crystal; space group; system; functional; remark; result
monoclinic HfO2; P21/c; Al on Hf's site next to Y on Hf's site, charge -1, spin 1/2, about C1 symmetry, nucleus: O with 1 Al at 1.88 Å, 1 Hf at 2.14 Å and 1 Y at 2.53 Å, with the most spin; PBEsol on HSE06 geometries; this charge is never the stable one; "isotropic ¹⁷O hyperfine coupling a -37.3 MHz; axial ¹⁷O hyperfine coupling b (A∥ = a + 2b) -71.5 MHz; quadrupole coupling eQVzz/h of ¹⁷O -7.33 MHz; net spin on the atom (in its Voronoi cell) 0.469 electrons"
anatase titanium(IV) oxide; I41/amd, tetragonal; aluminum-hydrogen pair (Al_Ti–H_i), charge +1, spin 1/2, about Cs symmetry, nucleus: O with 1 Al at 1.92 Å and 2 Ti at 1.92 to 1.97 Å, 2.63 Å from the atom with the most spin, mean of 2 alike; r²SCAN on HSE06 geometries; "a lower, rearranged state exists; in a test radical the isotropic part was over 25% off the all-electron value"; "isotropic ¹⁷O hyperfine coupling a -12.9 MHz; axial ¹⁷O hyperfine coupling b (A∥ = a + 2b) -8.53 MHz"
InGaZnO4; P2/m; Hf on In's site next to Li on Zn's site, Ga and Zn ordered in rows, charge +1, spin 1/2, on the In site with 6 O at a mean 2.19 Å, about C1 symmetry, nucleus: O with 2 Ga at 1.91 to 2.11 Å and 2 Zn at 1.98 to 2.02 Å, 2.67 Å from the atom with the most spin; DD-PBE0 on HSE06 geometries; -; "isotropic ¹⁷O hyperfine coupling a -6.78 MHz; axial ¹⁷O hyperfine coupling b (A∥ = a + 2b) -8.46 MHz; quadrupole coupling eQVzz/h of ¹⁷O -2.29 MHz; net spin on the atom (in its Voronoi cell) 0.045 electrons"
hafnium zirconate; Pc, monoclinic; nitrogen-yttrium pair (N_O–Y_Zr), polar orthorhombic phase, Hf and Zr in alternate (001) planes, charge +1, spin 1/2, on the O site with 2 Hf and 1 Zr at a mean 2.11 Å, about C1 symmetry, nucleus: O with 2 Zr at 2.04 to 2.12 Å and 1 Hf at 2.20 Å, 2.61 Å from the atom with the most spin; HSE06; -; "isotropic ¹⁷O hyperfine coupling a -6.35 MHz; axial ¹⁷O hyperfine coupling b (A∥ = a + 2b) -4.75 MHz; quadrupole coupling eQVzz/h of ¹⁷O 1.46 MHz; field-gradient asymmetry η 0.66; net spin on the atom (in its Voronoi cell) 0.027 electrons; net s spin on the atom (in its PAW sphere) 0.001 electrons"
monoclinic zirconium(IV) oxide; P21/c, monoclinic; hafnium-yttrium pair (Hf_Zr–Y_Zr), charge +1, spin 1, about C1 symmetry, nucleus: O with 2 Zr at 2.18 to 2.20 Å and 1 Y at 2.37 Å, with the most spin; PBEsol on HSE06 geometries; -; "isotropic ¹⁷O hyperfine coupling a -9.60 MHz; axial ¹⁷O hyperfine coupling b (A∥ = a + 2b) -39.6 MHz; quadrupole coupling eQVzz/h of ¹⁷O -8.96 MHz; net spin on the atom (in its Voronoi cell) 0.541 electrons"
monoclinic gallium sesquioxide; -; iron-zinc pair (Fe_Ga–Zn_Ga), charge 0, spin 2, on the Ga site with 4 O at a mean 1.84 Å and the Ga site with 6 O at a mean 2.00 Å, about C1 symmetry, nucleus: O with 2 Ga at 1.85 to 1.94 Å and 1 Fe at 1.96 Å, 1.96 Å from the atom with the most spin; PBEsol on HSE06 geometries; -; "isotropic ¹⁷O hyperfine coupling a -18.0 MHz; axial ¹⁷O hyperfine coupling b (A∥ = a + 2b) -2.50 MHz; quadrupole coupling eQVzz/h of ¹⁷O 3.99 MHz; net spin on the atom (in its Voronoi cell) 0.191 electrons"
hexagonal lanthanum sesquioxide; -; fluorine-silicon pair (F_O–Si_La), charge +1, spin 1/2, on the O site with 6 La at a mean 2.73 Å, about C1 symmetry, nucleus: O with 4 La at 2.32 to 2.43 Å, 4.57 Å from the atom with the most spin; r²SCAN on HSE06 geometries; "this charge is never the stable one; the cell is far too small for this state; in a test radical the isotropic part was over 25% off the all-electron value"; "isotropic ¹⁷O hyperfine coupling a -4.65 MHz; axial ¹⁷O hyperfine coupling b (A∥ = a + 2b) -4.26 MHz"
sapphire (aluminum(III) oxide); -; gallium-vacancy pair (Ga_Al–V_O), charge +1, spin 1/2, about C1 symmetry, nucleus: O with 3 Al at 1.84 to 1.97 Å and 1 Ga at 1.90 Å, 1.9 Å from the atom with the most spin; HSE06; this charge is never the stable one; "isotropic ¹⁷O hyperfine coupling a -19.3 MHz; axial ¹⁷O hyperfine coupling b (A∥ = a + 2b) -5.38 MHz; quadrupole coupling eQVzz/h of ¹⁷O 2.94 MHz; field-gradient asymmetry η 0.85; net spin on the atom (in its Voronoi cell) 0.031 electrons; net s spin on the atom (in its PAW sphere) 0.002 electrons"
B1 magnesium monoxide; -; substitutional nickel on the magnesium site, charge 0, spin 1, about Oh symmetry, nucleus: O with 5 Mg at 2.10 Å and 1 Ni at 2.11 Å, 2.11 Å from the atom with the most spin, mean of 6 alike; DD-PBE0 on HSE06 geometries; -; "isotropic ¹⁷O hyperfine coupling a -17.4 MHz; axial ¹⁷O hyperfine coupling b (A∥ = a + 2b) -4.44 MHz; quadrupole coupling eQVzz/h of ¹⁷O -1.49 MHz; net spin on the atom (in its Voronoi cell) 0.037 electrons"
α-quartz SiO2; P3221; Al on Si's site next to Sn on Si's site, charge +1, spin 1, about C1 symmetry, nucleus: O with 1 Si at 1.68 Å and 1 Al at 1.79 Å, 2.76 Å from the atom with the most spin; PBEsol on HSE06 geometries; HSE06, which gave the structure, may spread the hole too far; "isotropic ¹⁷O hyperfine coupling a -7.96 MHz; axial ¹⁷O hyperfine coupling b (A∥ = a + 2b) -33.4 MHz; quadrupole coupling eQVzz/h of ¹⁷O -5.67 MHz; net spin on the atom (in its Voronoi cell) 0.454 electrons"
ZrSiO4; I41/amd; P on Si's site next to a vacancy of O, charge 0, spin 1/2, about Cs symmetry, nucleus: O with 1 Si at 1.63 Å and 2 Zr at 2.16 to 2.19 Å, 2.16 Å from the atom with the most spin; DD-PBE0 on HSE06 geometries; -; "isotropic ¹⁷O hyperfine coupling a 7.67 MHz; axial ¹⁷O hyperfine coupling b (A∥ = a + 2b) -1.58 MHz; quadrupole coupling eQVzz/h of ¹⁷O -2.98 MHz; net spin on the atom (in its Voronoi cell) 0.061 electrons"
hafnon (hafnium(IV) silicate); -; boron-phosphorus pair (B_Si–P_Si), charge -1, spin 1/2, about C1 symmetry, nucleus: O with 1 P at 1.68 Å and 2 Hf at 2.11 to 2.14 Å, 1.68 Å from the atom with the most spin; DD-PBE0 on HSE06 geometries; this charge is never the stable one; "isotropic ¹⁷O hyperfine coupling a -150 MHz; axial ¹⁷O hyperfine coupling b (A∥ = a + 2b) -27.0 MHz; quadrupole coupling eQVzz/h of ¹⁷O -4.32 MHz; net spin on the atom (in its Voronoi cell) 0.169 electrons"
wurtzite zinc monoxide; -; silver-vacancy pair (Ag_Zn–V_Zn), charge 0, spin 1/2, about Cs symmetry, nucleus: O with 4 Zn at 1.97 to 1.98 Å, 2.98 Å from the atom with the most spin, mean of 2 alike; r²SCAN on HSE06 geometries; in a test radical the isotropic part was over 25% off the all-electron value; "isotropic ¹⁷O hyperfine coupling a -4.06 MHz; axial ¹⁷O hyperfine coupling b (A∥ = a + 2b) -6.76 MHz"
cubic yttrium sesquioxide; -; fluorine-zirconium pair (F_O–Zr_Y), charge +1, spin 1/2, on the Y site with 6 O at a mean 2.28 Å, about C1 symmetry, nucleus: O with 4 Y at 2.24 to 2.32 Å, 3.9 Å from the atom with the most spin; r²SCAN on HSE06 geometries; in a test radical the isotropic part was over 25% off the all-electron value; "isotropic ¹⁷O hyperfine coupling a -10.0 MHz; axial ¹⁷O hyperfine coupling b (A∥ = a + 2b) -2.32 MHz"
tetragonal strontium titanium trioxide; -; substitutional technetium on the titanium site, charge +1, spin 1, about C1 symmetry, nucleus: O with 1 Ti at 1.90 Å, 1 Tc at 2.01 Å and 2 Sr at 2.71 to 2.75 Å, 2.01 Å from the atom with the most spin; HSE06; some of the distortion may be the host's own; "isotropic ¹⁷O hyperfine coupling a 0.74 MHz; axial ¹⁷O hyperfine coupling b (A∥ = a + 2b) 2.60 MHz; quadrupole coupling eQVzz/h of ¹⁷O -3.02 MHz; field-gradient asymmetry η 0.07; net spin on the atom (in its Voronoi cell) 0.071 electrons; net p spin on the atom (in its PAW sphere) 0.037 electrons"
disilicon dinitride oxide; Cmc21, orthorhombic; carbon-carbon pair (C_N–C_N), charge -1, spin 1/2, about C1 symmetry, nucleus: O with 2 Si at 1.61 to 1.63 Å, 2.79 Å from the atom with the most spin; r²SCAN on HSE06 geometries; in a test radical the isotropic part was over 25% off the all-electron value; "isotropic ¹⁷O hyperfine coupling a -13.1 MHz; axial ¹⁷O hyperfine coupling b (A∥ = a + 2b) -2.18 MHz"